Compound, Space group, System, Functional, Atomic volume [Å3/atom]
Ba2Zn4Bi3P, No. 21, -1.5% biaxial strain parallel to (001), r2SCAN, 25.7
TaNbMoP3, Cm, -, r2SCAN, 15.4